First-principles data

amorphous La2Si2O7 network, reaction La-O + CH3OH → La-OCH3 + H-O of one molecule with one La-O bond, at one 2.51 Å bond picked as typical, with the attacked La bonded to 7 O, and the leaving O to 1 Si and 2 La at angles of 97° and 136° to the bond, before the molecule comes
functional: r²SCAN+rVV10
remark: a learned potential made the glass
Bader charge on the attacked La atom: 2.21 e
leaving O Bader charge: -1.54 e

amorphous La2O3 network, reaction La-O + NH3 → La-NH2 + H-O of one molecule with one La-O bond, at one 2.46 Å bond picked as typical, with the attacked La bonded to 7 O, and the leaving O to 4 La at angles of 104°, 106° and 135° to the bond, in the product
functional: r²SCAN+rVV10
remark: a learned potential made the glass; other bonds change too; the attacked bond doesn't fully break
Bader charge on the attacked La atom: 2.09 e
leaving O Bader charge: -1.36 e
Bader charge on the N atom of the molecule: -1.46 e
Bader charge on the transferred H atom: 0.58 e